{"formula": "N(CH3)2 ligand dissociation on Al/Ir-terminated IrAl(110) (Al(N(CH3)2)F* → AlF* + N(CH3)2*)", "xc": "optB88-vdW//rev-vdW-DF2", "remark": "the same calculation in rev-vdW-DF2 missed its lab check", "activation barrier from the adsorbed reactant [eV]": 0.86}
{"formula": "the reaction SiCl3N(CH3)2* → SiCl2N(CH3)2* + Cl* on Ru/Si-terminated CsCl-type RuSi(110)", "xc": "RPBE//rev-vdW-DF2", "remark": "the reactant is unbound in this method, so this means little", "activation barrier from the adsorbed reactant [eV]": 1.08}
{"formula": "decomposition of adsorbed cyclo[CH(SiI3)CHCHCHCH] to surface-bound cyclopentadienyl and SiI3 on the silicon-terminated (021) face of C49-TiSi2 (lattice constants a < c < b)", "xc": "optB88-vdW//rev-vdW-DF2", "remark": "the same calculation in rev-vdW-DF2 missed its lab check", "activation barrier from the adsorbed reactant [eV]": 0.99, "energy of the transition state relative to the gas-phase reactant [eV]": -0.43}
{"formula": "Zn(C2H5)* → Zn* + C2H5* on Mo(110)", "xc": "optB88-vdW//rev-vdW-DF2", "remark": "the same calculation in rev-vdW-DF2 missed its lab check", "activation barrier from the adsorbed reactant [eV]": 0.25}
{"formula": "splitting of chemisorbed Nb(CH3) into adsorbed Nb(CH2) and a hydrogen adatom on Si-terminated NbSi2(10-12)", "xc": "r2SCAN+rVV10//rev-vdW-DF2", "remark": "the same calculation in rev-vdW-DF2 missed its lab check; the barrier may be too low, as DFT didn't follow the whole path", "activation barrier from the adsorbed reactant [eV]": 1.24}
{"formula": "the reaction SiH3OC(CH3)(CHC(CH3)(O))* → acac* + SiH3* on Rh(211)", "case": "acac: acetylacetonate", "xc": "optB88-vdW//rev-vdW-DF2", "remark": "the same calculation in rev-vdW-DF2 missed its lab check; a lower, chelated state may have been missed; the path may rise further; it probably has a faster way to split; only an estimate, as no saddle converged; further bonds break past the saddle", "activation barrier from the adsorbed reactant [eV]": 0.13}
{"formula": "iodine transfer from adsorbed SiHI2 to the Si-terminated (10-11) surface of hexagonal MoSi2 to form adsorbed SiHI", "xc": "r2SCAN+rVV10//rev-vdW-DF2", "remark": "the same calculation in rev-vdW-DF2 missed its lab check; the surface itself rearranges; an adsorbate has partly split", "activation barrier from the adsorbed reactant [eV]": 0.20}
{"formula": "COH* → CO* + H* on the Si-terminated tetragonal WSi2(112) surface", "xc": "optB88-vdW//rev-vdW-DF2", "remark": "the same calculation in rev-vdW-DF2 missed its lab check", "activation barrier from the adsorbed reactant [eV]": 0.73}
{"formula": "reaction AlCpI* → AlI* + (Cp)* on Al-terminated γ-TiAl(110)", "xc": "RPBE//rev-vdW-DF2", "activation barrier from the adsorbed reactant [eV]": 0.38}
{"formula": "formation of CH3CH(CH2)OH* and H* from CH3CH(CH3)OH* on the Ru(0001) slab with EtCp preadsorbed at a surface density of 1.9 nm⁻²", "case": "surface cell area 1.59 nm²", "xc": "r2SCAN+rVV10//rev-vdW-DF2", "remark": "the same calculation in rev-vdW-DF2 missed its lab check on clean surfaces' barriers", "activation barrier from the adsorbed reactant [eV]": 0.81}
{"formula": "the reaction Co(tmeda)Cl2* → CoCl2* + tmeda* on Si-terminated CoSi2(111)", "case": "tmeda: tetramethylethylenediamine", "xc": "RPBE//rev-vdW-DF2", "remark": "the barrier may be far too high, as the path may not begin at the reactant's lowest pose; only an estimate, as no saddle converged", "activation barrier from the adsorbed reactant [eV]": 0.72, "energy of the transition state relative to the gas-phase reactant [eV]": 0.38}
{"formula": "splitting of chemisorbed CH3C into adsorbed CH2C and a hydrogen adatom on Si-terminated TaSi2(10-12)", "xc": "optB88-vdW//rev-vdW-DF2", "remark": "the same calculation in rev-vdW-DF2 missed its lab check", "activation barrier from the adsorbed reactant [eV]": 0.90}
{"formula": "reaction Ir(Me-amd)* → Ir(CH3NC(CH3)NCH2)* + H* on Ir(111)", "case": "Me-amd: N,N'-dimethylacetamidinate", "xc": "RPBE//rev-vdW-DF2", "activation barrier from the adsorbed reactant [eV]": 1.29}
{"formula": "splitting of CH3C(CH)NC(CH3)(O)O* into co-products CH3C(CH)N* and CH3C(O)O* on the (111) face of copper", "xc": "RPBE//rev-vdW-DF2", "activation barrier from the adsorbed reactant [eV]": 0.31}
{"formula": "SiClN(CH3)2* → N(CH3)2* + SiCl* on the Si-terminated TiSi(210) surface (b < c < a)", "xc": "rev-vdW-DF2", "remark": "this method missed its lab check; the saddle has no imaginary mode on a rigid slab", "activation barrier from the adsorbed reactant [eV]": 1.05}
{"formula": "reaction Ti(CH3CH(CH3)O)(NH2)* → Ti(CH3CH(CH3)OH)(NH)* on N/Ti-terminated TiN(100)", "xc": "RPBE//rev-vdW-DF2", "activation barrier from the adsorbed reactant [eV]": 2.23}
{"formula": "the reaction Al(C2H5)I2* → Al(C2H5)I* + I* on Al-terminated Al3Ta(110)", "xc": "optB88-vdW//rev-vdW-DF2", "remark": "the same calculation in rev-vdW-DF2 missed its lab check", "activation barrier from the adsorbed reactant [eV]": 0.29, "energy of the transition state relative to the gas-phase reactant [eV]": -1.95}
{"formula": "splitting of CHCHO* into co-products HCO* and CH* on the (110) face of tungsten", "xc": "optB88-vdW//rev-vdW-DF2", "remark": "the same calculation in rev-vdW-DF2 missed its lab check", "activation barrier from the adsorbed reactant [eV]": 0.60}
{"formula": "formation of MoCl* and OH* from Mo(OH)Cl* on the Mo/N-terminated (001) facet of β-phase Mo2N", "xc": "rev-vdW-DF2", "remark": "this method missed its lab check", "activation barrier from the adsorbed reactant [eV]": 1.12}
{"formula": "reaction Al(CH3CH(CH2)CH3)* → Al* + CH3CH(CH2)CH3* on Al-terminated θ-CuAl2(001)", "xc": "r2SCAN+rVV10//rev-vdW-DF2", "remark": "the same calculation in rev-vdW-DF2 missed its lab check; the saddle has no imaginary mode on a rigid slab", "activation barrier from the adsorbed reactant [eV]": 0.47}
{"formula": "Rh(C2H5)(PF3)2(a) → Rh(C2H4)(PF3)2(a) + H(a) on RhAl(110)-Al/Rh", "xc": "rev-vdW-DF2", "remark": "this method missed its lab check", "activation barrier from the adsorbed reactant [eV]": 0.75}
{"formula": "splitting of chemisorbed COOH into adsorbed CO2 and a hydrogen adatom on Al-terminated Al3Ti(110)", "xc": "optB88-vdW//rev-vdW-DF2", "remark": "the same calculation in rev-vdW-DF2 missed its lab check; further bonds break past the saddle", "activation barrier from the adsorbed reactant [eV]": 0.64}
{"formula": "reaction Co(cyclo[CCHCHCHCH])(CO)2* → Co(CO)2* + cyclo[CCHCHCHCH]* on Co/Si-terminated CoSi(100)", "xc": "RPBE//rev-vdW-DF2", "remark": "the barrier may be far too high, as the path may not begin at the reactant's lowest pose; only an estimate, as no saddle converged", "activation barrier from the adsorbed reactant [eV]": 0.83}
{"formula": "the reaction AlH(CH3)Cl* → AlH(CH3)* + Cl* on Al/Ni-terminated NiAl(110)", "xc": "r2SCAN+rVV10//rev-vdW-DF2", "remark": "the same calculation in rev-vdW-DF2 missed its lab check", "activation barrier from the adsorbed reactant [eV]": 0.50, "energy of the transition state relative to the gas-phase reactant [eV]": -1.76}